Simulation summary

1. zirconium titanium fluoride ZrTi3F8 (R3m, No. 160): RPA@r²SCAN alloy formation enthalpy from the R3m parent compounds TiF2 and ZrF2 14.87 meV per atom